Simulation summary

When solid Y2(OtBu)2(C5H5)4 (molecular crystal, P21/c symmetry, primitive-cell Z = 2, hypothetical structure with the Er analogue as template) is calculated with rev-vdW-DF2, the d_avg(Y–O) is 2.272 Å, the d_avg(Y–C) is 2.689 Å, the mean ligand-bridged Y–Y distance is 3.507 Å, the shortest intermolecular C···H distance is 2.68 Å, the shortest C···C contact between neighboring molecules is 3.29 Å and the shortest H···H contact between neighboring molecules is 2.22 Å.